First-principles data

r²SCAN gives Ba<sub>3</sub>PSb in #59 a volume of 40.2 Å³/atom. r²SCAN predicts that USn3 in Pm-3m (remark: not the ground state; doubtful) has a spin polarisation near the Fermi level of 24.87 %, a shear modulus (Hill average) of 30.20 GPa, a Young's modulus (Hill average) of 77.78 GPa, an elastic constant C11 of 95.18 GPa, an elastic constant C12 of 44.00 GPa and an elastic constant C44 of 33.73 GPa. r²SCAN gives ordered Sn<sub>0.5</sub>Si<sub>0.5</sub>As in #122 a volume of 24.3 Å³/atom. BEEF-vdW gives C5H3I2N in Fmm2 a formation energy of 0.03 eV/atom. HISS gives K2NiPbO4 in P2/m (spins ferromagnetic) a calculated band gap of 3.05 eV. WC gives spinel CdGa<sub>2</sub>O<sub>4</sub> in #227 (at 4 GPa) a bulk modulus of 185 GPa. r²SCAN predicts that lutetium scandium thallium selenide (LuScTl<sub>2</sub>Se<sub>4</sub>) in #10 has a mean electron effective mass of 1.07 m_e. r²SCAN predicts that barium calcium niobium oxide (Ba<sub>2</sub>CaNb<sub>3</sub>O<sub>9</sub>) in #164 has a density of 6.073 g/cm³, a mean distance to the nearest neighbour of 2.196 Å, a lattice constant a of 5.756 Å, a lattice constant c of 7.027 Å and a mean distance from the Ba site to its 12 nearest neighbours of 2.885 Å. r²SCAN predicts that the Y-Ag-Cd compound Y<sub>4</sub>Ag<sub>3</sub>Cd in #123 has a density of 6.743 g/cm³, a mean distance to the nearest neighbour of 3.146 Å, a lattice constant a of 3.641 Å, a lattice constant c of 14.71 Å and a mean distance from the Cd site to its 8 nearest neighbours of 3.227 Å. MGGAC gives Sc2CoIn in P4/mmm a density of states within about 0.2 eV of the Fermi level of 0.432 states/eV per atom, a mean Fermi velocity of 4.734 10⁵ m/s, a spin polarisation near the Fermi level of -0.87 % and a largest spin moment on one atom of 1.471 μB. HISS predicts that Ta8Sn in I4/mmm has a calculated band gap of 0.00 eV. WC predicts that ZrCr6Ge6 in P6/mmm (-2.25% uniaxial strain along [0001]) has a density of states within about 0.4 eV of the Fermi level of 0.872 states/eV per atom. r²SCAN gives the Nb-Co-Ni compound Nb<sub>3</sub>Co<sub>8</sub>Ni in #156 (at 12 GPa) a density of states within about 0.4 eV of the Fermi level of 1.085 states/eV per atom, a spin polarisation near the Fermi level of -30.53 % and a largest spin moment on one atom of 1.408 μB. HSE gives Li3Ag2Cu in Amm2 (-3% biaxial strain in the (001) plane, other dimensions held) a density of states within about 0.2 eV of the Fermi level of 0.264 states/eV per atom. PET-OMat-S (machine-learned potential) gives magnesium beryllium cadmium selenide (Mg<sub>2</sub>BeCd<sub>3</sub>Se<sub>6</sub>) in #156 (remark: without LO-TO splitting) a highest zone-center phonon frequency of 514 cm-1. WC predicts that the Hf-Ru compound Hf<sub>5</sub>Ru<sub>3</sub> in #123 (on the lattice of Ti5Ru3) has a density of states within about 0.2 eV of the Fermi level of 0.554 states/eV per atom.